Crystal & Symmetry & Theory & Averaged LO-phonon energy ELO [meV] \\
\hline
silver tellurite (Ag2TeO3) & P21/c & DFT (r2SCAN) & 32 \\
KGeON & Pca21 & DFT (r2SCAN) & 53 \\